{"compound": "intergranular diffusion of Si along the Σ9 (221)[11̄0] symmetric tilt boundary in fcc Rh", "method": "PBEsol", "remark": "the same calculation in r2SCAN missed its lab check", "energy of the segregated solute minus that at its most stable site in bulk Rh [eV]": -0.56}